formula & symmetry & method & shear elastic modulus [GPa] & elastic modulus (E) [GPa] \\
\hline
CuNbO3 & R3c & r2SCAN+U & 42 & 115 \\
SrHfP2 & R-3m & r²SCAN & 57 & 140 \\